Computed values

HSE06@PBE gives a two-dimensional crystal of AlIn4GaTe3Se3 (biaxial strain ε∥ = -1.5%) a computed band-gap energy of 2.48 eV.
PBE predicts that Cu6AlGa in Pmm2 (at p = 5 GPa) has a computed band-gap energy of 0.00 eV.